{"compound": "Ba₂LaNbO₆", "space_group": "R-3", "system": "substitutional molybdenum on the niobium site, 1 in 4", "method": "HSE06", "calculated width of the largest electronic gap close to E_F [eV]": 2.176, "calculated highest occupied to lowest unoccupied eigenvalue gap [eV]": 1.538, "net spin magnetization integrated over the cell [μ_B]": 1, "maximum local spin moment [μ_B]": 0.797}